DFT results

Calculations on SnBaS$_{3}$ (space group No. 62) with HSE06+D3 yield a magnetic moment of 0.00 μB per atom.
Calculations on Er4S3 (space group R-3m) with r2SCAN (remark: 4f moments left out) yield a magnetic moment of 0.00 μB per atom.
Calculations on CrTa2S6 (space group C2/m) with r2SCAN+rVV10 (remark: the magnetic order is undecided) yield a magnetic moment of 0.28 μB per atom.
With r2SCAN, we obtain for SnCo$_{5}$Fe$_{2}$ (space group No. 55) a magnetic moment of 1.78 μB per atom.
With r2SCAN, we obtain for Ir$_{2}$Th$_{2}$Si (space group No. 15) a magnetic moment of 0.00 μB per atom.
Calculations on MgTeO$_{4}$ (space group No. 14) with r2SCAN+rVV10 yield a magnetic moment of 0.00 μB per atom.
With r2SCAN, we obtain for Ni$_{10}$SrSb$_{6}$ (space group No. 62) a magnetic moment of 0.00 μB per atom.
Calculations on CeNiB$_{2}$O$_{6}$ (space group No. 148) with r2SCAN+U yield a magnetic moment of 0.00 μB per atom.
Calculations on SnAu$_{2}$Nd (space group No. 194) with r2SCAN (remark: 4f moments left out) yield a magnetic moment of 0.00 μB per atom.
With r2SCAN, we obtain for Ti3Ir3Al2 (space group R-3m) a magnetic moment of 0.21 μB per atom.
Calculations on InAsSe (space group P21/m) with r2SCAN+rVV10 yield a magnetic moment of 0.00 μB per atom.
Calculations on TaZr$_{3}$C$_{4}$ (space group No. 221) with r2SCAN yield a magnetic moment of 0.00 μB per atom.
With r2SCANh, we obtain for Cr2SiO4 (space group Fddd) a magnetic moment of 0.00 μB per atom.
With r2SCAN, we obtain for Ni$_{2}$Zr$_{2}$As$_{3}$ (space group No. 12) a magnetic moment of 0.00 μB per atom.
Calculations on SnZn$_{16}$Si$_{7}$O$_{40}$ (space group No. 8) with r2SCAN yield a magnetic moment of 0.00 μB per atom.
Calculations on Pt$_{4}$Ni$_{4}$V (space group No. 139) with r2SCAN yield a magnetic moment of 0.28 μB per atom.